According to SevenNet-l3i5 (machine-learned potential), orthorhombic Ba2CaHf2ZrO9 in Amm2 (remark: doubtful: the cell and its end members may not have kept one structure) has an alloy formation enthalpy from the Amm2 parent compounds Ba2CaHf3O9 and Ba2CaZr3O9 of 0.98 meV per atom.